First-principles data

At the HSE06 level, Be3Ba3As2PH3 in #146 (biaxial ε∥ = +2.4%, (10-10) plane) shows a lattice parameter c of 15.29 Å, a D_calc of 4.645 g/cm^3, an average nearest-neighbor distance of 1.946 Å, a minimum distance from H to its nearest neighbors of 1.463 Å, a largest H–ligand distance in the first coordination shell of 1.464 Å and a (10-10) out-of-plane strain of -1.084 %.

According to r²SCAN, Au4ScAs2 in #136 has a mean atomic volume of 19.2 Å3/atom.

At the M06-HF level, C6H4ClNO in #4 (at p = 0.5 GPa) shows a calculated energy gap of 9.11 eV.

At the PBEsol+SOC level, Ba2FeMoO6 (barium ferromolybdate) in #123 shows a magnetization M of 0.36 Bohr magnetons per atom. Measurements on Ba2FeMoO6 (double perovskite, Fm-3m) find a saturation moment per atom of 0.3 μB (polycrystal, high-field value, low temperature, SQUID magnetometry).